Simulation summary

crystal  symmetry  theory  ρλ along the worst axis [×10⁻¹⁶ Ω m²]
PdSe  P63/mmc  DFT (r2SCAN)  18.2